Simulation summary

Task: estimate the MACE-MPA-0 (machine-learned potential) result for rock-salt LaAs (Fm-3m).
Answer: longitudinal speed of sound in a polycrystal 4.474 km/s, transverse speed of sound in a polycrystal 2.682 km/s and elastic Debye temperature 284.8 K

Q: What does PET-OMAD-S (machine-learned potential) give for InAl3P4 (P-43m)?
A: The longitudinal speed of sound in a polycrystal is 6.462 km/s, the transverse speed of sound in a polycrystal is 3.492 km/s and the elastic Debye temperature is 416.9 K.

Task: estimate the PET-OMAD-S (machine-learned potential) result for pyrite-type NiAs2 (Pa-3).
Answer: longitudinal speed of sound in a polycrystal 5.114 km/s, transverse speed of sound in a polycrystal 2.687 km/s and elastic Debye temperature 358.0 K

Q: What does DFT-PBEsol give for zincblende BP ((001)-plane biaxial strain: -1.5%)?
A: The longitudinal speed of sound in a polycrystal is 11.53 km/s, the transverse speed of sound in a polycrystal is 7.397 km/s and the elastic Debye temperature is 1078 K.
In the lab, unstrained BP (F-43m) shows a Debye temperature of 985 K.

Task: estimate the DFT-PBEsol result for B2 WMo.
Answer: longitudinal speed of sound in a polycrystal 5.752 km/s, transverse speed of sound in a polycrystal 3.091 km/s and elastic Debye temperature 411.9 K

Task: estimate the PET-OMAD-S (machine-learned potential) result for B1 RbCl (at 1 GPa).
Answer: longitudinal speed of sound in a polycrystal 3.326 km/s, transverse speed of sound in a polycrystal 1.725 km/s and elastic Debye temperature 178.9 K
In experiments on RbCl (Fm-3m) at ambient pressure, the Debye temperature is 165 K. In experiments on RbCl (NaCl structure, Fm-3m) at ambient pressure, the transverse speed of sound is 1.657 km/s (polycrystal, derived from elastic constants and density, VRH average). In experiments on RbCl (rock salt, Fm-3m) at ambient pressure, the longitudinal speed of sound is 3.074 km/s (298 K, Hill average of single-crystal elastic constants, ultrasonic pulse).

Q: What does DFT-PBEsol give for rocksalt YSb (Fm-3m)?
A: The longitudinal speed of sound in a polycrystal is 4.325 km/s, the transverse speed of sound in a polycrystal is 2.450 km/s and the elastic Debye temperature is 265.2 K.

Q: What does DFT-PBEsol give for InScN2 (P-4m2) ((001)-plane biaxial strain: +0.5%)?
A: The longitudinal speed of sound in a polycrystal is 6.136 km/s, the transverse speed of sound in a polycrystal is 2.898 km/s and the elastic Debye temperature is 395.6 K.